Simulation summary

formula	system	theory	remark	O K-edge σ_abs at peak 1 of 3 [Mb]	maximum cross-section σ_max of O K-edge absorption peak 2 of 3 [Mb]	absolute height of the 3rd of 3 oxygen K-edge absorption peaks [Mb]
amorphous InGaZnO4	O atom (of a hydroxyl; neighbours Zn at 1.99 Å (which has 4 O), In at 2.18 Å (6 O), Zn at 2.31 Å (5 O); H at 0.978 Å; 0.98 Å from the defect) at interstitial H (charge +1; as a hydroxyl; nearest metals Zn at 2.3 Å, In at 2.5 Å, Zn at 2.6 Å, Ga at 2.6 Å and Zn at 2.8 Å), 1 eV broadening, energy scale calibrated to ZnO's measured peak	r²SCAN with a full core hole	not checked against measurements; a learned potential made the glass	1.16	1.01	0.48